Calculated properties

1:1 reaction of aqueous [WO₄]²⁻ with dissolved C₆H₅NO₂ yielding [WO₃(C₆H₄NO₂)(OH)]²⁻, ligand, in any protonation state: picolinate / ωB97M-V/SMD//B3LYP-D4 with 12 explicit outer waters (remark: not checked against measurements, and ωB97M-V/SMD's mean absolute error on binding constants is 2.5 log units) / log10 of the equilibrium constant at 25 °C 4.3 / standard Gibbs energy of reaction at 25 °C -24.4 kJ/mol
*N₂H₄ → *NH₂NH + *H on CH₂CHCH₂*-precovered Ru(0001), 2.9 CH₂CHCH₂* nm⁻², slab cell with a surface area of 1.02 nm² / rev-vdW-DF2 (remark: this method missed its lab check on clean surfaces' barriers; any barrier to entering the layer is left out) / energy of the transition state relative to the gas-phase reactant -0.41 eV
BN in No. 186, wurtzite phase, under uniaxial tensile stress in the [101̄0] direction / r2SCAN / transverse strain (along [-12-10], at 1% tensile strain) -0.1 % / transverse strain (along [-12-10], at 2.5% tensile strain) -0.3 % / transverse strain (along [-12-10], at 5% tensile strain) -0.5 % / transverse strain (along [-12-10], at 7.5% tensile strain) -0.7 % / transverse strain (along [-12-10], at 8.8% tensile strain) -0.8 % / transverse strain (along [-12-10], at 10% tensile strain) -0.9 %
dissociation of adsorbed (CH₃)₂NNH₂ into adsorbed N(CH₃)₂ and NH₂ on Ir(111) with 1.9 ethylcyclopentadienyl (EtCp) per nm² already adsorbed, slab cell with a surface area of 1.61 nm² / rev-vdW-DF2 (remark: this method missed its lab check on clean surfaces' barriers) / activation barrier from the adsorbed reactant 0.17 eV
B20 RuSi, Pdᵢ / HSE06 (remark: a lower state may be missing; a further charge may be stable; this method missed its lab check) / highest stable charge 0.00 e
bare tetragonal SrTiO3(001), SrO-ended, ordered monolayer of the carboxylic acid C19H38O2 (R-COOH → RCOO* + H*, R = octadecyl, H* on a surface anion), molecular coverage 4.95 nm⁻², 3 per periodic cell / rev-vdW-DF2 (remark: this kind of calculation missed its lab check; such changes were mostly too negative) / change in work function on coating (the step in the vacuum level, with no band bending) 2.01 eV
Cl-terminated Si₀.₅Ge₀.₅(100)-(2×1) (one Cl per dimer atom), one impact of a neutral 25 eV Xe atom, 0° incidence (along the normal), aimed 0.1 Å from the top Si atom, passing an Cl 1.9 Å above the top at 0.64 Å and an Si at the top at 0.10 Å, slab temperature 0 K, depths from the uppermost host atom, positive into the slab / r2SCAN molecular dynamics (remark: one trajectory, not a mean) / kinetic energy of the slab (at 1.3 fs) 0.00 eV / kinetic energy of the slab (at 11.6 fs) 0.00 eV / kinetic energy of the slab (at 22.3 fs) 0.01 eV / kinetic energy of the slab (at 33.4 fs) 0.45 eV / kinetic energy of the slab (at 43.3 fs) 3.97 eV / kinetic energy of the slab (at 46.2 fs) 5.83 eV
amorphous In-Ga-Zn-O (In:Ga:Zn = 2:3:1), Zn atom (bonded to 4 O; 2.19 Å from the defect) at an O vacancy (charge 0; the missing O was bonded to 1 In, 1 Ga and 1 Zn; nearest metals In at 1.8 Å, Ga at 2.0 Å, Zn at 2.2 Å, In at 3.3 Å and In at 3.5 Å) / LAK on r2SCAN geometries (remark: such values missed their lab check; a learned potential made the glass; includes a lasting rearrangement of the glass) / quadrupole coupling C_Q of ⁶⁷Zn -15.2 MHz